HSE06+D3(BJ) predicts that a neutral Te vacancy (next to 2 Ti and 1 Zr) in ZrTiTe4 (P2/m) (24-atom cell) has a density of states within about 0.4 eV of the Fermi level of 0.322 states/eV per atom. r²SCAN+SOC predicts that Ga substituting for Sn (next to 1 Ge and 3 Sn) in Sn5Ge7 (P3) (1 in 15) has a density of states within about 0.4 eV of the Fermi level of 0.116 states/eV per atom. LDA gives a Mo substitutional on Zr in ordered Zr0.5Ti0.5Se2 (No. 10) (1/4 substitution) a density of states within about 0.4 eV of the Fermi level of 0.441 states/eV per atom, a net spin moment of the cell of 0.000 μB and a largest spin moment on one atom of 0.000 μB. r2SCAN gives a neutral Ir antisite on the Ru site (site 4 of 5) in IrRu (No. 8) (calculated in a cell of 30 atoms) a density of states within about 0.4 eV of the Fermi level of 0.924 states/eV per atom. HISS gives Zn3Mg4 (No. 148) a density of states within about 0.4 eV of the Fermi level of 0.266 states/eV per atom. rMS-RPBEl predicts that a neutral Ni vacancy (next to 9 Ni and 2 P) in LaNi8P2 (C2/m) (33-atom cell) has a density of states within about 0.4 eV of the Fermi level of 0.781 states/eV per atom. v2-sregTM gives a Cd substitutional on In in InPdPtSc (No. 216) (1/8 substitution) a density of states within about 0.4 eV of the Fermi level of 0.495 states/eV per atom. WC predicts that Ta2Nb2CN3 (Cm) has a density of states within about 0.4 eV of the Fermi level of 0.308 states/eV per atom. LDA gives MgLaAgSi2 (I-4m2) a density of states within about 0.4 eV of the Fermi level of 0.412 states/eV per atom. r2SCAN gives an Ag substitutional on Ir in Ir4Ca3Si4 (No. 121) (1/12 substitution) a density of states within about 0.4 eV of the Fermi level of 0.313 states/eV per atom. r²SCAN+SOC predicts that Rh substituting for Ge in Hf3Ge2 (P4/mbm) (1 in 12) has a density of states within about 0.4 eV of the Fermi level of 0.645 states/eV per atom. r²SCAN+SOC predicts that AuPd5Sr8 (No. 82) has a density of states within about 0.4 eV of the Fermi level of 0.464 states/eV per atom. vdW-DF2 predicts that a Cd substitutional on Sb in AgAu5Sb (No. 123) (1/4 substitution) has a density of states within about 0.4 eV of the Fermi level of 0.338 states/eV per atom. r2SCAN predicts that MgPd5Ga (P4/mmm) has a density of states within about 0.4 eV of the Fermi level of 0.608 states/eV per atom. r2SCAN gives a Bi substitutional on As in ordered ScAs0.5Sb0.5 (No. 123) (1/8 substitution) a density of states within about 0.4 eV of the Fermi level of 0.148 states/eV per atom. r²SCAN+rVV10 gives a Ni substitutional on Cr in Ir7Cr (No. 225) (1/4 substitution) (remark: doubtful) a density of states within about 0.4 eV of the Fermi level of 0.810 states/eV per atom, a spin polarisation near the Fermi level of 14.33 %, a net spin moment of the cell of 4.419 μB and a largest spin moment on one atom of 2.637 μB. rev-vdW-DF2 predicts that an Ag substitutional on Rh in Sn2Rh (No. 140) (1/8 substitution) has a density of states within about 0.4 eV of the Fermi level of 0.400 states/eV per atom. PBEsol gives PtTiTe4 (No. 164) a density of states within about 0.4 eV of the Fermi level of 0.535 states/eV per atom. MS-B86bl predicts that Ni3CoSc4 (No. 123) has a density of states within about 0.4 eV of the Fermi level of 0.611 states/eV per atom, a spin polarisation near the Fermi level of -0.03 % and a largest spin moment on one atom of 0.945 μB. HSE06 gives InHf4C2As (No. 187) a density of states within about 0.4 eV of the Fermi level of 0.311 states/eV per atom. PBEsol predicts that a neutral Pt vacancy (9-fold site) in Pt2GeSi2 (No. 2) (calculated in a cell of 30 atoms) has a density of states within about 0.4 eV of the Fermi level of 0.340 states/eV per atom. PBEsol gives Ni4GdAs2 (No. 136) a density of states within about 0.4 eV of the Fermi level of 0.781 states/eV per atom, a spin polarisation near the Fermi level of -4.43 % and a largest spin moment on one atom of 6.947 μB. r2SCAN gives Zn8Ag3Sr3 (No. 12) a density of states within about 0.4 eV of the Fermi level of 0.439 states/eV per atom. BEEF-vdW predicts that a Mg substitutional on Pd in B2 CuPd (1/16 substitution) has a density of states within about 0.4 eV of the Fermi level of 0.588 states/eV per atom.